DFT results

Q: What does LDA give for the rhombohedral ordered In0.4Ga0.6As0.2Sb0.8 (11-20) surface (R3m) (8.8 Å thick film) (remark: doubtful: it includes the strain energy of another functional's geometry)?
A: The surface energy per unit area is 0.6 J m⁻².

Task: estimate the LDA result for the tetragonal AlSiY (110) surface (I41md) (4.3 Å thick film).
Answer: surface energy per unit area 1.4 J m⁻²

Task: estimate the PBEsol result for the monoclinic In3Ni7 (010) surface (C2/m) (5.7 Å thick film).
Answer: surface energy per unit area 1.7 J m⁻²

Q: What does r²SCAN give for the monoclinic N3O2Zr8 (110) surface (C2/m) (11.0 Å thick film)?
A: The surface energy per unit area is 1.9 J m⁻².

Task: estimate the optPBE-vdW result for the (100) surface of YTe2 (P4/nmm) (15.3 Å film) (remark: doubtful: it includes the strain energy of another functional's geometry).
Answer: surface energy per unit area 0.5 J m⁻²

Q: What does PBEsol give for the monoclinic GeLaRh (001) surface (C2/m) (10.4 Å thick film)?
A: The surface energy per unit area is 0.9 J m⁻².

Q: What does r²SCAN give for the (11-20) surface of TiSiC2 (R3m) (4.8 Å film)?
A: The surface energy per unit area is 2.4 J m⁻².

Task: estimate the LDA result for the monoclinic Fe2Ir (110) surface (C2/m) (5.3 Å thick film) (remark: doubtful: it includes the strain energy of another functional's geometry).
Answer: surface energy per unit area 3.7 J m⁻²